Computed values

Task: estimate the EAM (force field) result for FeCoNi2 (R-3m).
Answer: Hill-averaged shear modulus G_H 62.62 GPa, VRH Young's modulus 166.1 GPa, C11 283.6 GPa, C12 115.3 GPa, C13 83.49 GPa and C33 305.0 GPa

Q: What does SevenNet-l3i5+D3(BJ) (machine-learned potential) give for tetragonal ordered Cs0.5Rb0.5Cl (P4/mmm)?
A: The Hill-averaged shear modulus G_H is 10.48 GPa, the VRH Young's modulus is 26.44 GPa, the C11 is 31.48 GPa, the C12 is 15.27 GPa, the C13 is 8.29 GPa and the C33 is 39.09 GPa.